DFT results

Q: What does r²SCAN give for tetragonal Mg2Y3Sc (P4/mmm)?
A: The density of electronic states g(E) within roughly 0.2 eV on either side of the Fermi level is 1.368 states/eV per atom.

Task: estimate the r²SCAN result for tetragonal Y2TiNbGe2 (P-4m2) (remark: doubtful: two programs disagree under PBEsol).
Answer: density of electronic states g(E) within roughly 0.2 eV on either side of the Fermi level 0.576 states/eV per atom

Task: estimate the HSE12 result for trigonal GaZn5 (P-3m1) (in the GaAl5 lattice).
Answer: density of electronic states g(E) within roughly 0.2 eV on either side of the Fermi level 0.286 states/eV per atom

Task: estimate the HSEsol result for orthorhombic VWCN (Pmn21) (in the NbWCN lattice).
Answer: density of electronic states g(E) within roughly 0.2 eV on either side of the Fermi level 0.077 states/eV per atom

Task: estimate the BEEF-vdW result for trigonal MgCu2ZnGa2 (P-3m1) (in the MgIr2ZnGa2 lattice).
Answer: density of electronic states g(E) within roughly 0.2 eV on either side of the Fermi level 0.293 states/eV per atom

Q: What does rMS-RPBEl give for tetragonal PdNiGe (P4/nmm) (+0.5% [001] uniaxial strain)?
A: The density of electronic states g(E) within roughly 0.2 eV on either side of the Fermi level is 0.170 states/eV per atom, the energy relative to the unstrained structure is 0.261 meV atom⁻¹ and the uniaxial stress (tension positive) is 0.974 GPa.

Q: What does r²SCAN give for SnGe3C6 (I-4m2)?
A: The density of electronic states g(E) within roughly 0.2 eV on either side of the Fermi level is 0.059 states/eV per atom.

Q: What does HSE06 give for Mo4Pt (R-3m)?
A: The density of electronic states g(E) within roughly 0.2 eV on either side of the Fermi level is 0.581 states/eV per atom.

Task: estimate the GGA-PBEsol result for YTi5Al4 (P4/mmm) (on the lattice of YSc5Al4).
Answer: density of electronic states g(E) within roughly 0.2 eV on either side of the Fermi level 1.503 states/eV per atom, spin polarization near EF 9.78 % and largest atomic spin magnetic moment 0.765 μ_B

Q: What does r²SCAN give for monoclinic Au5Sn (C2)?
A: The density of electronic states g(E) within roughly 0.2 eV on either side of the Fermi level is 0.272 states/eV per atom.

Task: estimate the TM result for rock-salt zinc telluride.
Answer: density of electronic states g(E) within roughly 0.2 eV on either side of the Fermi level 0.486 states/eV per atom and Fermi velocity averaged over the Fermi surface 6.359 10⁵ m/s

Q: What does GGA-PBEsol give for orthorhombic Hg4Al (Immm)?
A: The density of electronic states g(E) within roughly 0.2 eV on either side of the Fermi level is 0.322 states/eV per atom.